Simulation summary

| compound | symmetry | theory | remark | mixing enthalpy with respect to C2/m Ga2O3 and C2/m Al2O3 [meV atom⁻¹] |
|---|---|---|---|---|
| ordered Al0.5Ga1.5O3 | Cm, monoclinic | DFT (PBEsol) | - | -3.952 |
| β-AlGaO3 | C2/m, monoclinic | r2SCAN meta-GGA | doubtful: it includes the strain energy of another functional's geometry | -5.439 |